Computed values

compound, space group, system, functional, remark, A_iso(²⁹Si) [MHz], anisotropic part b of the silicon-29 hyperfine interaction (where A∥ = a + 2b) [MHz]
4H-SiC, "P6₃mc, No. 186", "vanadium atom occupying a silicon lattice site, 4H polytype, charge -1, spin 1, on the quasi-cubic site of Si, about C3v symmetry, nucleus: Si with 4 C at 1.84 to 1.90 Å, 3.09 Å from the atom with the most spin, mean of 6 alike", DD-PBE0 on HSE06 geometries, the isotropic part lacks core polarization, -17.2, -0.94
Si-I, -, "substitutional selenium impurity complexed with interstitial nickel, charge +1, spin 1/2, about Cs symmetry, nucleus: Si with 4 Si at 2.35 to 2.36 Å, 7.89 Å from the atom with the most spin, mean of 2 alike", PBEsol on HSE06 geometries, probably depends on the cell's size; the isotropic part lacks core polarization, -9.53, -0.75
zinc-blende Si₀.₅Ge₀.₅, "F4̄3m, No. 216", "chromium atom occupying a silicon lattice site, an ordered alloy, charge -1, spin 3/2, about C3v symmetry, nucleus: Si with 4 Ge at 2.37 to 2.40 Å, 4.07 Å from the atom with the most spin, mean of 3 alike", r2SCAN on HSE06 geometries, may be spin-contaminated; the isotropic part lacks core polarization, -15.9, -0.95
low quartz (SiO₂), -, "aluminum atom occupying a silicon lattice site complexed with a sulfur atom occupying an oxygen lattice site, charge 0, spin 1/2, about C1 symmetry, nucleus: Si with 3 O at 1.59 to 1.60 Å and 1 S at 2.12 Å, 2.12 Å from the atom with the most spin", r2SCAN on HSE06 geometries, the isotropic part lacks core polarization, 26.8, 0.64
beta-Si₃N₄, "P6₃/m, No. 176", "lead atom occupying a silicon lattice site, charge -1, spin 1/2, about Cs symmetry, nucleus: Si with 4 N at 1.65 to 1.76 Å, 3.04 Å from the atom with the most spin, mean of 2 alike", r2SCAN on HSE06 geometries, this charge is never the stable one; the isotropic part lacks core polarization, 8.51, -0.74
Si₂N₂O, "Cmc2₁, No. 36", "carbon atom occupying a nitrogen lattice site complexed with a carbon atom occupying a nitrogen lattice site, charge -1, spin 1/2, about C1 symmetry, nucleus: Si with 1 O at 1.64 Å, 2 N at 1.74 to 1.75 Å and 1 C at 1.76 Å, 4.47 Å from the atom with the most spin", r2SCAN on HSE06 geometries, the isotropic part lacks core polarization, -18.0, -3.07